Computed values

formula; symmetry; case; theory; remark; electron affinity (EA) [eV]; experiment
SiTe2; I-42d; (101) surface, ending in half a plane of Te over Te and Si, from the bulk band edges; HSE06; -; 4.31; -
Bi2GeS4; Pnma; (100) surface, ending in S over Ge, from the bulk band edges; r²SCAN+rVV10; -; 4.55; -
half-Heusler DyPtSb (100); -; terminated by a half-occupied layer of Pt over DySb, from the bulk band edges; HSE06; 4f levels left out; 3.17; -
trigonal MgO₈Zn₇ (213̄0); No. 156; terminated by ZnO (out of MgZnO₂) over a half-occupied layer of Zn₂O₂, a half-occupied layer of Zn₂O₂, a half-occupied layer of Zn₂O₂ and MgZnO₂, from the bulk band edges; r2SCAN; -; 4.68; -
tetragonal AgBiO₈W₂ (112); No. 82; terminated by O over 2 O, from the bulk band edges; HSE06; -; 3.98; -
rhombohedral Fe₃Ge₂V₂ (011̄2); No. 160; terminated by Fe over 2 Ge, from the bulk band edges; r2SCAN; -; 4.14; -
wurtzite CdSe (112̄0); -; terminated by CdSe over CdSe, from the bulk band edges; r²SCAN+rVV10; -; 4.86; CdSe (P63mc): electron affinity 4.95 eV (approximate value)
monoclinic AgAlSTe (111̄); No. 9; terminated by Ag over S, from the bulk band edges; HSE06; -; 3.54; -